GGA-PBE predicts that Gd2SSe2 (space group P-6m2) has a volume per atom of 31.1 Å³/atom. LDA predicts that Pb4Sn3Se7 (space group R-3m) ((0001)-plane biaxial strain: -1%) has a (0001) out-of-plane strain of 1.111 %. SevenNet-l3i5 (machine-learned potential) gives ErNbO4 (space group I-4m2) ((001)-plane biaxial strain: +2%) a ΔE vs. the undeformed cell of 8.965 meV/atom and an average in-plane normal stress (+ tensile, − compressive) of 4.791 GPa. GGA-PBE gives Mg14CuCoO16 (space group P4/mmm) (remark: doubtful: a reported test of magnetic order or of stability may not show what is said of it) a net magnetization of 0.09 μB per atom.